Compound	Case	Functional	Remark	Mean adsorption energy per adsorbate (negative if bound) (15.8 per nm²) [eV]
surface-bound NO on the (111) facet of molybdenum	slab cell with a surface area of 1.2 nm²	RPBE//rev-vdW-DF2	the surface itself rearranges	-1.77